First-principles data

| Crystal | Space group | Theory | Remark | Highest Γ-point phonon frequency [cm-1] |
|---|---|---|---|---|
| In<sub>4</sub>SnS<sub>3</sub> | I4/mmm | GGA-PBEsol | without LO-TO splitting | 210 |